Calculated properties

Task: estimate the DFT (PBEsol) result for the CuGaGe (110) surface (space group #216) (8.2 Å thick).
Answer: surface energy 0.87 J/m²

Task: estimate the WC result for the Zr<sub>2</sub>TiN<sub>2</sub> (010) surface (space group #12) (4.6 Å thick).
Answer: electron work function 2.61 eV

Task: estimate the r2SCAN meta-GGA result for Sn<sub>3</sub>BiTe<sub>4</sub> (space group #166).
Answer: cell volume per atom 32.5 Å³ per atom

Q: What does r2SCAN meta-GGA give for Sr<sub>4</sub>CaS<sub>5</sub> (space group #139)?
A: The lattice parameter a is 4.233 Å and the cell parameter along the c axis is 29.86 Å.

Q: What does optPBE-vdW give for HfMoN<sub>2</sub> (space group #62)?
A: The DOS within ~0.4 eV of E<sub>F</sub> is 0.276 states/eV per atom.

Task: estimate the DFT (PBEsol) result for Bi<sub>2</sub>Si<sub>3</sub>S<sub>9</sub> (space group #176).
Answer: cell volume per atom 25.7 Å³ per atom

Q: What does HSE06 hybrid DFT give for the Pt<sub>5</sub>Ni<sub>4</sub>Cu (110) surface (space group #123) (7.6 Å thick)?
A: The DOS within ~0.2 eV of E<sub>F</sub> is 0.300 states/eV per atom, the spin polarization near the Fermi level is -37.90 % and the highest spin magnetic moment among all atomic sites is 1.428 μB.

Q: What does TASK give for the LiUN<sub>2</sub> (001) surface (space group #141) (11.0 Å thick)?
A: The DOS within ~0.2 eV of E<sub>F</sub> is 0.416 states/eV per atom, the spin polarization near the Fermi level is 100 % and the highest spin magnetic moment among all atomic sites is 1.216 μB.

Task: estimate the r²SCAN+SOC result for the Nb<sub>3</sub>In (110) surface (space group #123) (4.8 Å thick).
Answer: surface energy 1.79 J/m²

Task: estimate the HSE06 hybrid DFT result for the TiCoP (001) surface (space group #62) (13.5 Å thick) (remark: doubtful: it includes the strain energy of another functional's geometry).
Answer: surface energy 2.99 J/m²

Q: What does DFT (PBEsol) give for SrCaMgP<sub>2</sub> (space group #36)?
A: The E<sub>f</sub> is -1.10 eV/atom.

Task: estimate the PET-OMat-S (machine-learned potential) result for substitutional Nb on the Ta site (Nb<sub>Ta</sub>) (site 1 of 3) in Ta<sub>2</sub>S<sub>3</sub> (space group #182) (1 of 24 replaced).
Answer: substitution energy -0.12 eV